DFT results

Task: estimate the r2SCAN meta-GGA result for HgCu2GeSSe3 [Cm].
Answer: shortest interatomic distance 2.265 Å

Task: estimate the GGA-PBEsol result for a (11-20) slab of Co-Ag-Al compound CoAg2Al2 [R3m] (5.6 Å film).
Answer: net magnetization 0.3 μ_B/atom

Task: estimate the r2SCAN meta-GGA result for ordered Sn1.5Si0.5C [P1].
Answer: density of states within about 0.4 eV of the Fermi energy 0.136 states/eV per atom

Q: What does r²SCAN+rVV10 give for the laurionite-type SrHOI(110) surface (9.2 Å film)?
A: The calculated direct band gap is 3.942 eV.